Calculated properties

B2GP-PLYP-D3(BJ)//ωB97X-D3(BJ) run on gas-phase dissociation GaMe → Ga + CH3 (remark: not checked against measurements) finished: bond dissociation energy at 0 K = 2.63 eV
r2SCAN+rVV10 run on unsupported 6-cation-layer slab model of the brookite TiO2 (001) surface, Miller indices referred to a 9.2 × 5.4 × 5.1 Å cell, under -2% biaxial strain, clean surfaces (remark: this method missed its lab check) finished: Δd_1,2/d_bulk (cation layers counted from the surface, average of both surfaces) = -2.9 %, Δd_2,3/d_bulk (cation layers counted from the surface, average of both surfaces) = 1.7 %, Δd_3,4/d_bulk (cation layers counted from the surface, average of both surfaces) = -0.4 %
RPBE on rescaled r2SCAN geometries run on cubic IrAl in Pm-3m, self-supporting film (orientation (110), thickness 0.64 nm), 3 atomic layers thick, top surface covered by an ordered nitrogen overlayer at 7.9 atoms nm⁻², T = 300 K, current ∥ [001] (remark: not checked against measurements) finished: conductance per unit width in the ballistic limit (Fermi energy shifted by -0.2 eV) = 9.13 G₀/nm, conductance per unit width in the ballistic limit (Fermi energy shifted by -0.1 eV) = 7.97 G₀/nm, conductance per unit width in the ballistic limit (Fermi energy shifted by +0.1 eV) = 7.29 G₀/nm, conductance per unit width in the ballistic limit (Fermi energy shifted by +0.2 eV) = 6.71 G₀/nm
transition-state theory on optB88-vdW//r2SCAN+rVV10 run on amorphous SiO2 with 4.1 OH per 100 Å² of surface, reaction O-H* + MoOF4 → O-MoOF3* + HF at a full inhibitor layer of acetic acid (bound by AcOH + OH* → C2H3O2* + H2O; 3.4 per nm²), less one molecule per cell,, 10 Pa gas pressure, 1.45 nm² cell (remark: not checked against measurements; one patch of a glass that a learned potential made; the slab has a lower form; with estimated vibrations) finished: log k (base 10, k in s⁻¹) for the surface reaction from the adsorbed state at 400 °C = 5.5